Compound	Symmetry	System	observed	Functional	Remark	Result
FeCl2	C2/m	-	FeCl2 (lawrencite, R-3m): density = 3.212 g/cm³ (X-ray)	rev-vdW-DF2	not the ground state	density 3.398 g/cm³; mean distance to the nearest neighbour 2.450 Å; lattice constant a 6.218 Å; lattice constant b 3.447 Å; lattice constant c 6.143 Å; β of the conventional cell 109.8 °
HFeS2	Cmcm, no. 63	pressure: 12 GPa	-	SCAN	doubtful	density of states within about 0.2 eV of the Fermi level 0.574 states/eV per atom